Computed values

[PBEsol] trigonal LN, Sn_{Li}, 1 in every 8 substituted: substitution energy = 4.23 eV
[LDA] 4H-tin(IV) sulfide, I_{S} (site 2 of 2), 1 in every 16 substituted (remark: doubtful: it includes the strain energy of another functional's geometry): substitution energy = 0.12 eV
[HSE06] PdIr2Y3 (No. 12), Ni_{Pd}, 1 in every 4 substituted: substitution energy = 1.34 eV
[GAM] AlCr6P (No. 200), Cu_{Cr}, 1 in every 24 substituted: substitution energy = 1.90 eV
[HSE06] KNa2CrO4 (I-42m), Rb substituting for K, 1 in 4 (remark: doubtful: it includes the strain energy of another functional's geometry): substitution energy = 0.01 eV
[PET-OMat-S (machine-learned potential)] GeSi8C (No. 160), Pb_{Si} (site 1 of 8), 1 in every 32 substituted: substitution energy = 1.91 eV
[HSE06] chalcopyrite-type zinc tin antimonide, Nb_{Sn}, 1 in every 8 substituted (remark: doubtful: it includes the strain energy of another functional's geometry): substitution energy = 1.79 eV
[r2SCAN+D3(BJ)-ATM] InZn3Pt4Sr2 (No. 115), Tl_{In}, 1 in every 4 substituted: substitution energy = 0.89 eV
[r2SCAN] IrCrTi2 (No. 123), Pt_{Ir}, 1 in every 8 substituted (remark: doubtful: the cells may be in different spin or electronic states, so their differences needn't come from the stated change): substitution energy = -1.01 eV
[r2SCAN+rVV10] Al2Cu9Ge (No. 123), Sb_{Ge}, 1 in every 4 substituted: substitution energy = 0.58 eV
[HSE06] WTi3Ge4Si4 (No. 3), Ta_{Ti} (next to 6 Ge, 4 Si, 2 Ti and 2 W), 1 in every 6 substituted: substitution energy = 0.64 eV
[r2SCAN+D4] rhombohedral lanthanum gallium oxide (No. 167), Ba_{La}, 1 in every 8 substituted: substitution energy = 4.38 eV
[PET-OMat-S (machine-learned potential)] Zr3Al2Zn3N8 (No. 8), P_{N} (site 5 of 6), 1 in every 16 substituted: substitution energy = 0.77 eV
[PBEsol] CuAgSrSi2 (No. 119), Zn_{Si}, 1 in every 10 substituted: substitution energy = 0.68 eV
[SevenNet-0+D3(BJ) (machine-learned potential)] Cs2Ni3S4 (P63/mmc), Se substituting for S (site 1 of 2), 1 in 16: substitution energy = 0.36 eV
[PET-OMAD-S (machine-learned potential)] Hf3N (No. 167), Ti_{Hf}, 1 in every 24 substituted: substitution energy = 0.15 eV
[PBEsol] Cu3Au-type Pt3V, Fe_{Pt}, 1 in every 24 substituted (remark: doubtful): substitution energy = 0.04 eV
[PBEsol] Cu3AsS4 (I-42m), Hg substituting for Cu (site 1 of 2), 1 in 15: substitution energy = 0.77 eV
[SOGGA11] NbTa3Ti4C8 (No. 2), S_{C} (site 4 of 4), 1 in every 16 substituted (remark: doubtful: it includes the strain energy of another functional's geometry): substitution energy = 0.91 eV
[optB88-vdW] epsilon-FeSi (P213), Cu substituting for Si, 1 in 16 (remark: doubtful: it includes the strain energy of another functional's geometry): substitution energy = 2.04 eV
[r2SCAN] C11b Cr2Al (I4/mmm), Cd substituting for Al, 1 in 9: substitution energy = 2.07 eV
[MACE-MPA-0 (machine-learned potential)] InGa6P7 (R3m), Al substituting for Ga (site 1 of 6), 1 in 18: substitution energy = -0.40 eV
[r2SCAN] PdZrSi (No. 62), Mn_{Pd}, 1 in every 8 substituted: substitution energy = 0.96 eV
[r2SCAN+rVV10] Zr3GeO8 (No. 121), Pb_{Ge}, 1 in every 4 substituted: substitution energy = 3.68 eV